DFT results

amorphous oxide with a metal composition of In:Ga:Zn = 3:1:1, O atom (neighbours Zn at 1.98 Å (which has 5 O), Zn at 2.08 Å (6 O), In at 2.14 Å (5 O), In at 2.18 Å (5 O)), quenched structure 8, no defects, broadening of 1 eV, energy axis shifted so the ZnO peak matches experiment by r²SCAN with half a core hole (remark: such values missed their lab check; a learned potential made the glass) => O K-edge XANES onset energy at σ = 0.25 Mb 531.23 eV, O K-edge absorption centroid position in the 528–548 eV window 538.65 eV, O K-edge XAS peak position (1st of 4 peaks) 534.1 eV, energy position of oxygen K-edge XANES peak 2 of 4 536.7 eV, oxygen K-edge NEXAFS peak position (3rd peak out of 4) 542.3 eV, O K-edge NEXAFS peak position (4th of 4) 545.8 eV
Ru₂Al₃ (I4/mmm, #139), vacancy-mediated migration of Ni, substituting for Al, as a complex with a vacant Al site by PBEsol on r²SCAN geometries (remark: not checked against measurements; a lower resting form in this method isn't counted; an upper bound; activation energies built on it missed their lab check) => migration energy in the (001) plane 0.87 eV, upper-bound activation energy for migration in three dimensions 2.48 eV, maximum saddle-point energy of the dopant-moving jumps, with the lowest dopant–vacancy pair as zero 0.45 eV
bare wurtzite ZnO(10-10), ordered monolayer of the thiol C11H24OS (R-SH → RS* + H*, R = 11-hydroxyundecyl, H* on a surface anion), 2.98 molecules per nm², 1 per cell by rev-vdW-DF2 => number of gauche defects in the tails 0 per cell, average number of molecule–surface bonds 2 per molecule, average length of the bonds between the molecule's sulfur and surface zinc 2.42 Å
m-zirconium dioxide, substitutional Sc impurity at the Zr site (Sc_Zr), overall spin moment 1 μB when the defect charge is 0, 0 μB when it is -1 by HSE06 (remark: the same atoms are lower as another defect; the host itself traps this carrier about as well) => (0/-) defect level above the top of the valence band 0.62 eV, (0/-) defect level below the bottom of the conduction band 4.67 eV